First-principles data

Task: estimate the r²SCAN result for Lu3Si5 in contact with ZnSe(110).
Answer: interfacial energy -0.142 J/m²

Task: estimate the r2SCAN+rVV10 with HSE06 band edges result for Fm-3m Au(111) on P-3m1 La2O2Se(01-11) (remark: this method failed a lab check: a barrier's change between two metals on one substrate).
Answer: barrier height Φ_Bn 1.93 eV and barrier height Φ_Bp 1.33 eV

Q: What does HSE give for gurimite (Ba3V2O8)?
A: The calculated E_gap is 5.4 eV.
In experiments on it, the optical gap is 4.0 eV (rhombohedral, fundamental absorption boundary, optical absorption).

Task: estimate the r2SCAN+rVV10 result for a cubic Ra(100)/hexagonal Ru(10-11) junction, fit 4.
Answer: work of separation per unit area 1.78 J/m², shortest interatomic distance across the interface 2.91 Å and work function difference (Ra minus Ru) -2.68 eV

Task: estimate the r2SCAN+rVV10 result for BiI3 on GaGeTe.
Answer: adhesion energy 10.4 meV/Å^2, van der Waals gap 3.85 Å and interface dipole barrier 0.00137 eV

Task: estimate the r2SCAN+rVV10 result for P21/c TaON(111) on Fd-3m Si(100).
Answer: work of separation per unit area 1.29 J/m², shortest interatomic distance across the interface 1.71 Å and potential step due to the interface dipole -0.113 eV

Task: estimate the r2SCAN+rVV10 result for P63/mmc InSe(0001) on R-3 CrGeTe3(0001).
Answer: work of separation per unit area 0.273 J/m², shortest interatomic distance across the interface 3.83 Å and potential step due to the interface dipole 0.0652 eV

Q: What does HSE06 with r2SCAN's spin-orbit shift give for a Mo0.5W0.5Te2/WSSe van der Waals heterostructure?
A: The calculated band gap of WSSe is 1.90 eV and the calculated band gap of Mo0.5W0.5Te2 is 1.29 eV.

Task: estimate the r2SCAN+rVV10 result for P63/mmc Lu(0001) on Pm-3n W(111).
Answer: work of separation per unit area 4.36 J/m², shortest interatomic distance across the interface 2.90 Å and work function difference (Lu minus W) -1.04 eV

Q: What does r2SCAN+rVV10 with HSE06 band edges give for the monoclinic HfSe3(001)/monoclinic VS4(010) interface?
A: The VBO (HfSe3 − VS4) is -0.0456 eV and the CBO (HfSe3 − VS4) is -0.778 eV.

Q: What does r2SCAN+rVV10 give for an orthorhombic Sr3GeO(100)/cubic BaZrO3(110) junction?
A: The work of separation per unit area is 0.786 J/m², the shortest interatomic distance across the interface is 2.33 Å and the potential step due to the interface dipole is -0.376 eV.

Q: What does r2SCAN+rVV10 with HSE06 band edges give for Pm-3m CsHgF3(110) on F-43m GaAs(110)?
A: The VBO (CsHgF3 − GaAs) is -2.37 eV and the CBO (CsHgF3 − GaAs) is -1.35 eV.